First-principles data

* CsBi2F7 (Pmmn): DD-r²SCANH with spin-orbit coupling calculated E_g 6.66 eV
* Bi₂TbO₄Cl (#123): HSE (remark: 4f levels left out) calculated lowest direct bandgap 2.75 eV
* KCl₃ (potassium trichloride) (#58): DD-r²SCANH minimum direct energy gap less the fundamental gap with the dielectric-dependent hybrid DD-r²SCANH 0.11 eV
* Ru₂CsAs₂ (#139): GGA-PBE theoretical density 6.49 g/cm^3, energy relative to competing phases -89 meV per atom, cohesive energy of the solid 4.42 eV/atom, Fermi-level density of states 0.60 per eV per atom
* SbOF₃(100) slab (#36): r²SCAN+rVV10 depth of the valence band maximum below the vacuum level in semilocal DFT 10.25 eV, electron affinity (semilocal DFT) 6.83 eV
* Os₂ThSiC (#63): r²SCAN theoretical density 13.59 g/cm^3, energy relative to competing phases -54 meV per atom, cohesive energy of the solid 7.44 eV/atom, Fermi-level density of states 0.34 per eV per atom
* SrSF (I4/mmm), (001) surface, another cut: r²SCAN surface energy 1.57 J m⁻²
* ZnTe–ZnSe mixed crystal with 15% ZnSe and Li impurities at a density of 10^16.12 cm⁻³ (growth conditions: 720 °C, anion share 0.9): HSE (33% exact exchange) defect energies in mass action log₁₀ of the hole density in cm⁻³ 16.71, log10 of the compensating charge concentration in cm⁻³ 12.15
* γ-sodium molybdate, start: r²SCAN: GW (G0W0 from r²SCAN) calculated E_g 7.27 eV; vs experiment: Na2MoO4 (Fd-3m): optical gap = 4.57 eV (absorption edge from [F(R)hv]^2 plot, UV-Vis diffuse reflectance)
* AlReSi (#141): r²SCAN volume 13.4 Å^3/atom
* K₃Br₂Cl (#164), Hᵢ center: the study of a defect (r²SCAN, against HSE06's band edges) formation energy of the defect with the Fermi level at mid-gap, under growth conditions that favour it 2.60 eV
* TiAsTe(010) slab (#71): r²SCAN work function φ 4.96 eV